DFT results

Crystal & Functional & Remark & Bond dissociation energy at 0 K [eV] \\
\hline
gas-phase dissociation GeCl3(NMe2) → GeCl2(NMe2) + Cl & ωB97M-V//ωB97X-D3(BJ) & not checked against measurements & 3.78 \\